Simulation summary

Compound  Symmetry  Functional  Shear modulus μ [GPa]  Young's modulus E [GPa]  measured
CaAg2  No. 191  r²SCAN  18  47  -
TmOs3B2  P6/mmm  GGA-PBE  129.9  334  -
TlInSnTe4  No. 82  r2SCAN+rVV10  9  23  -
SrRu2Sb2  No. 139  r²SCAN  47  120  -
B1 RbCl  -  r²SCAN  8  21  shear modulus 7.63 GPa (rock salt, 295 K, Hill average from single-crystal stiffnesses, ultrasonic pulse), Young's modulus 19.73 GPa (NaCl structure, polycrystal, 298 K, Voigt-Reuss-Hill average of single-crystal constants, from single-crystal elastic constants)
TaCoAs  Pnma  r²SCAN  96  253  -
Be5Al3B4  P-4m2  GGA-PBE  130  299  -
Bi2HgSe4  No. 36  r2SCAN+rVV10  10  28  -
Sc2Ti5B6N4  No. 166  GGA-PBE  211.4  493  -
La3O2NBr2  P3m1  r2SCAN+rVV10  18  49  -
LaPtAsO6  No. 149  r²SCAN  59  157  -
ThGa2  I41/amd  r²SCAN  71  172  -
α-Zr  -  r²SCAN  41  108  shear modulus 34.1 GPa (hcp), Young's modulus 98 GPa (hcp)
ZrCuGe2  No. 129  r²SCAN  79  195  -
CeNiAl  P-62m  GGA-PBE  40.6  106  -
TiRuGe  No. 189  r²SCAN  83  218  -